Calculated properties

Formula; Symmetry; Functional; Δn; Refr. index; lab value
tetragonal Al2TeS4; P4_2/mnm, no. 136; r²SCAN, of the electrons alone, at long wavelengths; 0.422; 2.541; -
α-tellurium(IV) oxide; -; r²SCAN, of the electrons alone, at long wavelengths; 0.149; 2.275; size of the birefringence 0.16 (paratellurite, single crystal, at 589 nm), refractive index 2.35
LiPF6; R-3; r²SCAN, of the electrons alone, at long wavelengths; 0.000; 1.387; -
orthorhombic YTeI; Pmmn, no. 59; r²SCAN, of the electrons alone, at long wavelengths; 0.417; 2.421; -
trigonal lithium cobaltate (LiCoO2); P-3m1, no. 164; r²SCAN+U, of the electrons alone, at long wavelengths; 0.507; 2.300; -
rhombohedral LuLi3F6; R3, no. 146; r²SCAN, of the electrons alone, at long wavelengths; 0.013; 1.467; -
orthorhombic Na2SiAs2; Ibam, no. 72; r²SCAN, of the electrons alone, at long wavelengths; 0.565; 2.649; -
Na3VS4; I-43m; r²SCAN, of the electrons alone, at long wavelengths; 0.000; 2.351; -